{"compound": "LiHF2", "space_group": "R-3m", "method": "SevenNet-l3i5 (machine-learned potential)", "atomic volume [Å³/atom]": 9}